{"compound": "orthorhombic TiSiO₄", "space_group": "Cmmm", "system": "(001) biaxial strain, ε = -1.5%", "method": "rigid-ion Morse (force field)", "strain-induced change in total energy [meV/atom]": 6.181, "mean in-plane stress (negative in compression) [GPa]": -7.262}